Calculated properties

With HSEsol, we obtain for the (110) surface of CsTiSeS2 [P-1] (3.4 Å film) (remark: doubtful: the k-mesh, or the interpolation on it, may be too coarse) an EA of 3.21 eV.
With HSE06, we obtain for Fe substituting for Mg in karrooite (MgTi2O5) [Cmcm] (1 in 6) a calculated largest Eg near the Fermi energy of 1.674 eV, a calculated energy gap between occupied and unoccupied states of 1.670 eV, a total spin moment per cell of 4 μ_B and a maximum site-projected spin moment of 3.531 μ_B. As measured, undoped MgTi2O5 (pseudobrookite, Cmcm) has a band gap of 3.4 eV.
With MACE-MPA-0 (machine-learned potential), we obtain for Ta7Ni6 [R-3m] a lowest zone-center optical phonon frequency (negative if imaginary) of 56.14 cm-1.
With HSE06, we obtain for a niobium dopant on a zirconium site (Nb_Zr) in C1 In1 Zr3 [Pm-3m] (8.33% Nb) (remark: doubtful: the cells may differ in a second way, such as a distortion that only some of them made, so their differences needn't come from the stated change) a density of states within about 0.4 eV of the Fermi energy of 0.418 states/eV per atom.